First-principles data

AlH2(CH3) adsorbed on Al-terminated Al3Ti(110) by r2SCAN+rVV10//rev-vdW-DF2 (remark: the same calculation in rev-vdW-DF2 missed its lab check on binding energies) -> harmonic Gibbs free energy of adsorption at 10 Pa and 200 °C -0.88 eV, harmonic Gibbs free energy of adsorption at 10 Pa and 300 °C -0.61 eV, harmonic Gibbs free energy of adsorption at 10 Pa and 400 °C -0.34 eV
amorphous InGaZnO_x (In/Ga/Zn molar ratio 1/3/2), Ga atom (bonded to 5 O; 3.74 Å from the defect) at an O vacancy (charge +2; the missing O was bonded to 2 In, 1 Ga and 1 Zn; nearest metals In at 2.1 Å, Ga at 2.2 Å, Zn at 2.5 Å, Zn at 3.6 Å and In at 3.6 Å) by LAK on r2SCAN geometries (remark: such values missed their lab check; a learned potential made the glass; the sign means little, as η is near 1) -> gallium-71 quadrupolar coupling C_Q -16.3 MHz